{"formula": "NbMo3S7Se", "sg": "No. 8", "xc": "HSE06+D3(BJ)", "D(E) averaged from about 0.4 eV below to about 0.4 eV above E_F [states/eV per atom]": 0.212}
{"formula": "CaMn2NP", "case": "(100) film, about 7 Å thick (on the ordered crystal's own axes), with Fe for the outermost Mn", "xc": "HSE12s", "magnetization M [μB per atom]": 1.20}
{"formula": "chalcopyrite CuGaS2", "case": "Te substitutional on S (Te_S), site fraction 1/16", "xc": "Hartree-Fock", "calculated largest energy gap near the Fermi level [eV]": 8.861, "calculated E_gap (HOMO-LUMO) [eV]": 8.861, "observed": "undoped CuGaS2 (chalcopyrite, I-42d): band gap = 2.5 eV (298 K, direct)"}
{"formula": "Pd2In3Pb", "sg": "No. 42", "xc": "r²SCAN", "D(E) averaged from about 0.4 eV below to about 0.4 eV above E_F [states/eV per atom]": 0.399, "Voigt–Reuss–Hill shear modulus [GPa]": 26.68, "Young's modulus (Voigt–Reuss–Hill average) [GPa]": 72.36, "alloy formation enthalpy from the I4/mcm parent compounds PdIn2 and PdPb2 [meV per atom]": 7.851, "Poisson's ratio from the Hill-averaged bulk and shear moduli": 0.356, "polycrystalline longitudinal elastic wave velocity v_l [km s⁻¹]": 3.455}
{"formula": "V2Ru", "sg": "I4/mmm", "case": "neutral B interstitial, 27-atom cell, Ru-rich", "xc": "HSE06", "remark": "doubtful: it includes the strain energy of another functional's geometry", "ΔE_f [eV]": 1.66}
{"formula": "Ni2AsSe2", "sg": "No. 194", "case": "nanosheet, 1L", "xc": "SCAN+rVV10", "D(E) averaged from about 0.2 eV below to about 0.2 eV above E_F [states/eV per atom]": 0.448}
{"formula": "Ca4ZrPd5", "case": "(110) surface slab, thickness ≈ 10 Å, indexed as {110} in the underlying cubic cell, La substituted for the outermost Ca", "xc": "HISS", "calculated E_g [eV]": 0.00}
{"formula": "Yb4Rh7As6", "sg": "No. 229", "case": "neutral Yb vacancy (V_Yb), 34 atoms/cell", "xc": "r²SCAN", "remark": "4f moments left out", "D(E) averaged from about 0.4 eV below to about 0.4 eV above E_F [states/eV per atom]": 0.406, "highest spin moment of any atom [Bohr magnetons]": 0.000}